a freestanding (010)-oriented brookite (Pbca) TiO₂ film 2 cation layers thick (indexed with a = 9.2 Å, b = 5.4 Å, c = 5.1 Å, no adsorbates) was studied in PBEsol on r²SCAN+rVV10 geometries (remark: not checked against measurements; these methods wrongly put other TiO2 phases below rutile), where its bulk transformation energy from rutile (P42/mnm) to the polymorph from which the slab was cut equals -41.9 meV per cation.